Within DFT (r2SCAN), rhombohedral Al4AuMgGe2 (No. 166) is found to have a mean imaginary dielectric constant ε₂ due to interband transitions at wavelengths of 800 to 2500 nm of 14.